Computed values

Ge(100) 2×1 with both atoms of every dimer bearing one Br, etch step (*Ge)2(*GeBr)GeBr + Cl(g) → (*Ge)2GeBrCl + *GeBr• (Cl• breaking the Ge-Ge dimer bond), 1.28 nm^2 surface supercell; r²SCAN+rVV10 (remark: not checked against measurements; without the halogen atom's spin-orbit coupling); E_ads of the reactant prior to reaction (more negative = stronger binding) -0.48 eV; reaction energy relative to the separated reactants -1.35 eV; energy of reaction at the most stable site found, referenced to the separated reactants -1.44 eV
α-cristobalite SiO2(101) with 4.9 Q3 silanols (single Si-OH) per nm², reaction O-VOCl2* + H → O-VOCl* + HCl (ligand's removal by a hydrogen atom; following O-H* + VOCl3 → O-VOCl2* + HCl; the grafted V is bonded to one O of the surface), periodic surface cell, 1.63 nm²; ωB97M-V//r²SCAN+rVV10 (remark: not checked against measurements); adsorption energy before reaction, E(adsorbed) − E(separated) 0.05 eV; net reaction energy including product desorption, from separated reactants to separated products -2.18 eV; reaction energy excluding product desorption (separated reactants to adsorbed products) -2.54 eV; desorption energy E_des (gaseous product) 0.36 eV